Computed values

[GGA-PBEsol] W3Re (space group P2/m): average distance between Re and its 8 nearest neighbours = 2.717 Å